| crystal | case | theory | net spin on all the C atoms [electrons] | net spin on all the Mg atoms [electrons] | net spin on all the Si atoms [electrons] |
|---|---|---|---|---|---|
| 4H-SiC | C-on-Si antisite adjacent to a Mg dopant on a Si site, 4H polytype, charge +1, spin 3/2, on the hexagonal site of Si and the quasi-cubic site of Si, about Cs symmetry | r2SCAN on HSE06 geometries | 2.82 | 0.09 | 0.09 |